- LaCu3Pt2 (P6/mmm), +1.6% uniaxial strain along [1-100]: GGA-PBE density of states within about 0.2 eV of the Fermi level 0.289 states/eV per atom
- hexagonal Mn2PI (P-6m2, hexagonal): GGA-PBE (remark: not the ground state) density of states within about 0.2 eV of the Fermi level 0.744 states/eV per atom, mean Fermi velocity 2.823 10⁵ m/s, spin polarisation near the Fermi level -4.34 %, largest spin moment on one atom 3.604 μB
- rhombohedral NaAg4Bi2 (R-3m, rhombohedral): GGA-PBE density of states within about 0.2 eV of the Fermi level 0.308 states/eV per atom
- PtGe3Se3Te (P4/mmm), +2% uniaxial strain along [110], other dimensions held: GGA-PBEsol (remark: doubtful) density of states within about 0.2 eV of the Fermi level 0.252 states/eV per atom
- rutile NbO2 (P42/mnm): GGA-PBE density of states within about 0.2 eV of the Fermi level 0.526 states/eV per atom
- tetragonal Hf4VC5 (I4/mmm, tetragonal): GGA-PBE density of states within about 0.2 eV of the Fermi level 0.279 states/eV per atom
- hexagonal WMo3N4 (P-6m2, hexagonal), -3% equibiaxial strain in (0001): GGA-PBE density of states within about 0.2 eV of the Fermi level 0.343 states/eV per atom, energy relative to the unstrained cell 43.81 meV/atom, mean in-plane stress, positive in tension -24.46 GPa
- trigonal MnCoPt (P3m1, trigonal): GGA-PBEsol density of states within about 0.2 eV of the Fermi level 1.335 states/eV per atom, mean Fermi velocity 2.372 10⁵ m/s, spin polarisation near the Fermi level 16.90 %, largest spin moment on one atom 2.841 μB